DFT results

* unsupported (010) nanosheet comprising 6 cationic layers of orthorhombic Pca21-HfO2, polar c axis, 2 O replaced with F (2 F per O) on each face of a 26 Å² surface cell: PBEsol on r2SCAN+rVV10 geometries (remark: not checked against measurements; it may have no barrier to the lower form; only metastable) surface energy (mean of both faces, relative to the crystal and free HF and H2O at 0 K) -0.96 J/m2, relative energy ΔE with the bulk m-phase (P21/c) and isolated HF and H2O at 0 K as reference states -202.4 meV per cation, abs(E_vac(top face) − E_vac(bottom face)) 0.00 eV
* freestanding Hf0.5Zr0.5O2 membrane with (001) faces and 4 cation layers, derived from the antipolar orthorhombic Pbca polymorph, 10.0 x 5.2 x 5.1 Å reference cell for hkl, interleaved Hf and Zr planes, uncovered surfaces: r2SCAN+rVV10 (remark: not checked against measurements; it may have no barrier to the lower form; only metastable) surface energy (mean of both faces) 2.11 J/m2, ΔE vs. bulk monoclinic (P21/c) 885.5 meV per cation, energy relative to the most stable structure found for this film 105 meV per cation, abs(E_vac(top face) − E_vac(bottom face)) 0.00 eV
* unsupported (010) nanosheet comprising 4 cationic layers of orthorhombic Pca21-ZrO2, bare slab, polar direction along c: one-shot HSE06 on r2SCAN+rVV10 orbitals and geometries (remark: not checked against measurements; it may have no barrier to the lower form; only metastable) surface energy (mean of both faces) 1.73 J/m2, ΔE vs. bulk monoclinic (P21/c) 785.4 meV per cation
* cobalt (Co) in P63/mmc, (20-21) face, unreconstructed stepped surface, (10-11) terraces with closely spaced top two planes, PBEsol minimum-energy edge termination with 8-fold coordinated Co as its least coordinated atom: RPBE on rescaled PBEsol geometries (remark: not checked against measurements) surface energy 2.14 J/m2 [observed: Co (phase not stated): mean surface energy = 1.95 J/m² (at melting point)]